* Sc2O3 (Ia-3), F migration by the interstitial mechanism, bixbyite, charge -1: DFT-r2SCAN migration barrier (in all three dimensions) 2.09 eV
* zinc blende AlAs (F4̄3m, no. 216), Si atom occupying an Al lattice site adjacent to a Si atom occupying an Al lattice site: DFT-r2SCAN binding energy (positive if they attract) (Si_Al(+1) + Si_Al(+1) → Si_Al–Si_Al(+2)) -0.35 eV
* 21R-SiC (R3m, no. 160), vacant C site, 3a (0, 0, 0.13): r2SCAN with HSE06 band edges unpaired electrons (charge +2) 0.00, unpaired electrons (charge +1) 1, unpaired electrons (charge 0) 0.00
* α-quartz SiO₂ (P3₂21, no. 154), F atom occupying an O lattice site adjacent to a C atom occupying an O lattice site: DFT-r2SCAN (remark: C_O–F_O(0) has rearranged away from the named sites) binding energy (positive if they attract) (C_O(-1) + F_O(+1) → C_O–F_O(0)) 4.16 eV
* CaLaCrWO₆(101̄) surface (Pc, no. 7), terminated by half a layer of O over 2 O, O, CaLaCrW, O and 2 O, from the bulk band edges: r2SCAN+U ionization potential 4.48 eV
* Cu₃AsS₄ (P4̄3m, no. 215), dilute limit of Al doping: DFT-r2SCAN (remark: it replaces As; with a chemical potential of -0.7 eV for the replaced atom) heat of solution from its element -3.67 eV
* ZrI3 (P63/mcm): r2SCAN+rVV10 nearest neighbours (Zr–I) 2.91 Å
* Nd₃CuGeS₇(112̄0) surface (P6₃, no. 173), terminated by Nd over NdS: DFT-r2SCAN outer atoms move out from slab middle (Nd) -0.31 Å
* CdZn₂S₃ (Cc, no. 9), In atom occupying a Cd lattice site, in the growth environment that most promotes this defect: r2SCAN with HSE06 band edges (remark: further charges may be stable) formation energy with Fermi level at valence band top (charge +1) -1.65 eV, formation energy with Fermi level at valence band top (charge -1) 4.04 eV
* podlesnoite (BaCa₂(CO₃)₂F₂), vacant F site: r2SCAN with HSE06 band edges (remark: further charges may be stable) zero phonon line (hole capture at charge 0) 5.24 eV, relaxation energy (hole capture at charge 0) 1.37 eV, mean phonon energy (hole capture at charge 0) 46 meV, lower bound on the Huang Rhys factor (hole capture at charge 0) 29.4, classical barrier to nonradiative capture (hole capture at charge 0) 2.74 eV, emission peak if radiative (hole capture at charge 0) 3.87 eV
* SrBiSe₂F(111) surface (P4/nmm, no. 129), terminated by half a layer of F over Se, from the bulk band edges: DFT-HSE06 ionization potential 5.27 eV
* Sc₆Ni₅(001) surface (Immm, no. 71), terminated by half a layer of Sc₂Ni over Sc₂Ni and Ni: DFT-r2SCAN tensile surface stress averaged over directions 1.6 N/m
* Y₂PtSi₃ (P6/mmm, no. 191), Pt–Si antisite pair, charge: 0: DFT-r2SCAN energy to exchange two nearby atoms 0.80 eV
* CaGeO₃ perovskite (Pnma, no. 62), Tm atom occupying a Ca lattice site, in the growth environment that most promotes this defect: r2SCAN with HSE06 band edges formation energy with Fermi level in mid gap -0.71 eV
* MgSc₂S₄ thiospinel, F atom occupying a S lattice site: r2SCAN with HSE06 band edges transition level above valence band (+1/0) 2.59 eV, transition level below conduction band (+1/0) 0.04 eV
* Ba₃ThSe₅S₂ (Imm2, no. 44), H interstitial: r2SCAN+rVV10 with HSE06 band edges (remark: further charges may be stable) transition level above valence band (+1/-1) 0.78 eV, transition level below conduction band (+1/-1) 1.71 eV